Simulation summary

Q: What does rev-vdW-DF2 give for an ordered monolayer of the amine C10H6F17N (R-NH2 → RNH2*, R = 1H,1H,2H,2H-perfluorodecyl) on unmodified RuAl (110) surface (grafting density 3.19 molecules/nm², 2 per simulation cell) (remark: r2SCAN+rVV10's magnetism here may be an artefact)?
A: The number of gauche defects in the chains is 2 per cell, the average number of bonds formed with the substrate is 1 per molecule and the average N(molecule)–Ru(surface) bond distance is 2.24 Å.

Task: estimate the harmonic transition-state theory on RPBE//rev-vdW-DF2 result for loss of the cyclo-CCHCHCHCH ligand from Co(cyclo-CCHCHCHCH)(CO)₂* to the Co(0001) surface, leaving Co(CO)₂* (remark: a ligand is bound by another atom than usual; an adsorbate's ring lies on the surface, and has nearly left its metal).
Answer: log10 of the forward rate constant in s⁻¹ at 200 °C 3.0, log10 of the forward rate constant in s⁻¹ at 300 °C 4.7 and log10 of the forward rate constant in s⁻¹ at 400 °C 5.9

Task: estimate the r2SCAN meta-GGA result for a regular Hf-O bond near the o-HfO₂(100)/a-SiO₂ interface (0.6 Å into the orthorhombic HfO2 from interface 1, total charge 0, reaction: Hf-O + H2O → Hf-OH + H-O) (remark: one path at one site in one model; a route with other bond changes is lower; not checked against measurements).
Answer: Ea (forward) 1.03 eV and reverse activation energy 0.76 eV

Task: estimate the HSE06-D3(BJ)//r2SCAN+rVV10 result for the reaction CH3* + H* → CH2* + H2(g) (elimination from an adsorbed fragment; the group's H leaves with the other site's H) at the two atoms of one dimer (Si-CH3 and Si-H) on 2×1-reconstructed 3C-SiC(001) surface, otherwise fully H-terminated (slab model with a 1.52 nm² lateral cell) (remark: not checked against measurements; a spin crossing wasn't calculated).
Answer: activation energy Ea 3.75 eV and Ea,rev (from adsorbed products) 0.20 eV

Task: estimate the PBEsol ΔSCF on HSE06 geometries result for an O atom (bonded to 3 Al at 1.76 to 1.83 Å; 2.5 Å from the defect's centre; 3.8 Å into the amorphous Al2O3 from the other interface) at an O vacancy (charge +2; 5.1 Å into the amorphous Al2O3 from the interface) in a stack of bilayer of a-HfO₂ on top of a-Al₂O₃ (remark: atoms' shifts narrowly missed their lab check; one small model of the interface; includes a wider rearrangement of the stack).
Answer: oxygen 1s binding energy minus its average over the interior of the amorphous Al₂O₃ lacking the defect 0.46 eV, initial-state part of ΔEB(O 1s) w.r.t. the mean EB of interior sites in amorphous Al₂O₃ with the defect absent 0.25 eV and O 1s binding energy shift arising from final-state effects, relative to the average line inside the amorphous Al₂O₃ in the absence of the defect 0.21 eV

Q: What does RPBE//r2SCAN+rVV10 give for the reaction N-Ti(NH2)(NMe2)2* + NH3 → N-Ti(NH2)2(NMe2)* + HNMe2 (co-reactant's ligand exchange; following N-H* + Ti(NMe2)4 → N-Ti(NMe2)3* + HNMe2 and then N-Ti(NMe2)3* + NH3 → N-Ti(NH2)(NMe2)2* + HNMe2; the grafted Ti is bonded to one NH of the surface) on β-Si₃N₄(0001) slab with 6.0 NH₂ and 6.0 NH surface sites per nm² (simulation box cross-sectional area: 1.50 nm2) (remark: not checked against measurements)?
A: The initial-state adsorption energy ΔE_ads (negative if energetically favourable) is 0.04 eV, the final-state energy with the by-product desorbed, referenced to the isolated reactants is -0.07 eV, the E(separated products) − E(separated reactants) at the best site found is -0.16 eV, the energy of the adsorbed products relative to the separated reactants, prior to desorption is 1.07 eV and the E_des of the gas-phase product is -1.14 eV.

Q: What does r2SCAN+rVV10 give for vanadium- and nitrogen-doped TiO₂ of the α-PbO₂ type (1 V in place of titanium and 1 N in place of oxygen in 16 formula units) (lowest-energy configuration found, zero stress, space group P1) (remark: not checked against measurements; the α-PbO2-type cell's phonons weren't tested)?
A: The ⟨Ti–X⟩ bond length is 1.941 Å, the effective co-ordination number of titanium is 5.5, the ⟨V–X⟩ bond length is 1.824 Å and the effective co-ordination number of vanadium is 4.4.

Task: estimate the LAK on r2SCAN geometries result for an O atom (bonded to 1 In, 1 Ga and 1 Zn; 2.85 Å from the defect) at an O vacancy with one H 2.7 Å away (charge -1; as H on metal; the missing O was bonded to 2 In and 2 Zn; the metals nearest to the vacant site are In at 1.7 Å, Zn at 1.9 Å, In at 2.0 Å, Zn at 2.7 Å and Ga at 3.6 Å) in a-InGaZnO (In:Ga:Zn = 5:1:6) (remark: such values missed their lab check; a learned potential made the glass; it may ionize in a larger cell; metals trap two of the electrons, and in HSE06 such forms are almost never as stable as charge +1; the sign means little, as η is near 1).
Answer: ¹⁷O NMR quadrupolar coupling parameter C_Q -4.86 MHz

Q: What does B3LYP-D4/C-PCM give for the fourth transition state in the aqueous cleavage of the Si-N bond of SiF3-NHSi(NH2)3 (a cluster model of silicon nitride) by acid hydrolysis with H3O⁺ (3 further explicit waters, etchant at 1 mol/L, associative path; at this point: Si-N breaks)?
A: The Si–N distance to the leaving group is 2.317 Å and the imaginary-mode frequency νi (magnitude) is 138 1/cm.

Q: What does r2SCAN meta-GGA give for an O atom (neighbours Ga at 1.88 Å (which has 3 O), In at 2.05 Å (5 O), In at 2.18 Å (6 O); 2.96 Å from the defect) at an O vacancy (charge 0; the missing O was bonded to 1 In, 1 Ga and 1 Zn; nearest metals Ga at 1.4 Å, Zn at 1.6 Å, In at 2.1 Å, Zn at 3.3 Å and Zn at 3.4 Å) in amorphous In-Ga-Zn oxide (In:Ga:Zn = 5:1:3) (remark: such values missed their lab check; a learned potential made the glass)?
A: The ¹⁷O NMR quadrupolar coupling parameter C_Q is 5.02 MHz and the quadrupolar asymmetry parameter ηQ is 0.48.

Q: What does HISS give for (V_N + H) near the interface of polar-oriented GaN with overlying Si₃N₄ (1.4 Å from the N-face GaN (0001̄) interface (interface 2) into the amorphous Si₃N₄) (remark: one site in one model; one charge is only metastable; the passivant doesn't stay bonded at the defect; its depth differs with its charge; the same calculation in HSE06 missed its lab check)?
A: The Fermi level position above the GaN VBM where the stable charge state changes between +2 and +1 is 4.98 eV.

Q: What does LAK on r2SCAN geometries give for a Ga atom (bonded to 5 O at 1.81 to 2.15 Å) in amorphous GaZnO_x (Ga/Zn = 1/1) (pristine structure from quench run 8) (remark: such values missed their lab check; a learned potential made the glass)?
A: The gallium-71 quadrupolar coupling C_Q is 16.8 MHz.